Mg2SeI2, ultrathin sheet; HSE06; E_vac − E_VBM 6.79 eV
Ga6P3As2Sb (Pm, monoclinic), neutral Ga monovacancy (site 1 of 6), 24-atom simulation cell; BEEF-vdW; largest local spin magnetic moment μ_spin 0.149 Bohr magnetons
arsenic pentaselenide (As2Se5) (Fdd2, orthorhombic); evGW0@PBEsol; calculated maximum bandgap in the neighbourhood of the Fermi energy 3.006 eV; calculated HOMO-LUMO gap 3.006 eV
Co3NiSiGe (Pmn21, orthorhombic), neutral Ni antisite on the Co site (next to 5 Co, 3 Ge, 3 Ni and 2 Si), 24 atoms per supercell, pure elements as reference; LDA (remark: doubtful: it includes the strain energy of another functional's geometry); E_f -0.17 eV
Ag4TeSe5 (I4/m), (110) surface, 12.3 Å film; HSE06; calculated E_gap 0.00 eV
NbMoSe3Te (P-3m1, trigonal); r²SCAN+rVV10; density of electronic states g(E) within roughly 0.4 eV on either side of the Fermi level 0.422 states/eV per atom
ordered Mg1.75Cd0.25Rh (Imma, orthorhombic), dopants on mutually distant sites; revTPSS; density of electronic states g(E) within roughly 0.4 eV on either side of the Fermi level 0.411 states/eV per atom
Na4UO5 (I4/m); PBEsol; enthalpy of formation -2.34 eV atom⁻¹; vs experiment: formation enthalpy = -2457 kJ/mol (298.15 K)
ReO3-type tungsten(VI) oxide, Au at the W position, 1-in-8 replacement; LDA (remark: doubtful: it includes the strain energy of another functional's geometry); substitution energy 11.63 eV
Ga5Al2As7 (Imm2, orthorhombic), Ge at the Ga position (site 3 of 3), 1-in-10 replacement; WC (remark: doubtful: it includes the strain energy of another functional's geometry); substitution energy 1.21 eV
double perovskite La2ZnPtO6, S at the O position (site 3 of 3), 1-in-24 replacement; HSE06; calculated maximum bandgap in the neighbourhood of the Fermi energy 3.055 eV; calculated HOMO-LUMO gap 3.055 eV
MgGeNb2O8 (Cm), neutral O vacancy (site 4 of 8), 36-atom cell, from the pure elements; r2SCAN; E_f 6.00 eV
Rh2CuAl (110) (Fm-3m, cubic), film 8.3 angstroms in thickness; HSE06; calculated E_gap 0.00 eV
Ba3FeSn2O9 (P-3m1), Ca substituting for Ba (site 2 of 2), 1 in 9; r2SCAN; density of electronic states g(E) within roughly 0.4 eV on either side of the Fermi level 0.098 states/eV per atom; near-EF spin polarization 93.48 %; net magnetic moment of the simulation cell (spin only) 12 Bohr magnetons; largest local spin magnetic moment μ_spin 3.445 Bohr magnetons
MnFePdNi (P3m1, trigonal); TM (remark: doubtful); density of electronic states g(E) within roughly 0.4 eV on either side of the Fermi level 1.047 states/eV per atom; near-EF spin polarization 1.12 %; largest local spin magnetic moment μ_spin 1.985 Bohr magnetons
Ra2TlTaO6 (Fm-3m, cubic); PET-MAD-S 1.6 (machine-learned potential); average volume per atom 15.8 A^3/atom
In2Ga2PSb3 (Amm2, orthorhombic); MACE-MPA-0 (machine-learned potential); average volume per atom 30.5 A^3/atom
AsS2 (P21, monoclinic); LDA; calculated maximum bandgap in the neighbourhood of the Fermi energy 1.195 eV; calculated HOMO-LUMO gap 1.195 eV
YScIr (10-10) (P-62m, hexagonal), film 12.2 angstroms in thickness; r²SCAN+SOC; vacuum work function 2.93 eV
YNi2Al2 (I4/mmm, tetragonal), neutral Al self-interstitial, 30 atoms per supercell, pure elements as reference; r2SCAN; E_f 2.07 eV
WRu3Ge4 (R3, rhombohedral), neutral Ge antisite on the W site, 32-atom simulation cell; HSE12s; density of electronic states g(E) within roughly 0.4 eV on either side of the Fermi level 0.374 states/eV per atom
K2NiO2, (110)-cut slab, film thickness ~11 Å; PBEsol+SOC; magnetic moment 0.40 μB per atom
BiInS3 (Pnma, orthorhombic); r²SCAN+SOC; enthalpy of formation -0.56 eV atom⁻¹
YMnGe (Pnma, orthorhombic), neutral Mn monovacancy, 24 atoms per supercell, pure elements as reference; PBEsol; E_f 0.72 eV